Simulation summary

BaAu2SnS4 in I222, p-type conduction by HSE06+SOC → Seebeck coefficient at 900 K (doping 1e+18 per cm³) 569 μV/K, Seebeck coefficient at 900 K (doping 1e+19 per cm³) 372 μV/K, Seebeck coefficient at 900 K (doping 1e+20 per cm³) 184 μV/K, Seebeck coefficient at 900 K (doping 1e+21 per cm³) 49 μV/K
BaPd(SO4)2 in C2/m, holes by r2SCAN+SOC (remark: The undoped crystal's own electrons and holes change the coefficient by 10 μV/K or more up to 10¹⁸ per cm³ at 900 K, and the second set's often at heavier doping and lower temperature too. Those values hang on the gap, and on giving electrons and holes the same relaxation time. r2SCAN usually makes a gap too narrow. HSE06 gives these bands a gap of 3.32 eV; The holes are so heavy that they may hop rather than move in bands, which the calculation assumes) → Seebeck coefficient at 900 K (doping 1e+18 per cm³) 756 μV/K, Seebeck coefficient at 900 K (doping 1e+19 per cm³) 599 μV/K, Seebeck coefficient at 900 K (doping 1e+20 per cm³) 400 μV/K, Seebeck coefficient at 900 K (doping 1e+21 per cm³) 196 μV/K
Ba6Te2Se3S in C2/m, p-type conduction by r2SCAN+SOC → Seebeck coefficient at 900 K (doping 1e+18 per cm³) 662 μV/K, Seebeck coefficient at 900 K (doping 1e+19 per cm³) 465 μV/K, Seebeck coefficient at 900 K (doping 1e+20 per cm³) 274 μV/K, Seebeck coefficient at 900 K (doping 1e+21 per cm³) 116 μV/K
Ag3InAl2Se6 in I-4, holes by HSE06+SOC → Seebeck coefficient at 900 K (doping 1e+18 per cm³) 714 μV/K, Seebeck coefficient at 900 K (doping 1e+19 per cm³) 516 μV/K, Seebeck coefficient at 900 K (doping 1e+20 per cm³) 321 μV/K, Seebeck coefficient at 900 K (doping 1e+21 per cm³) 146 μV/K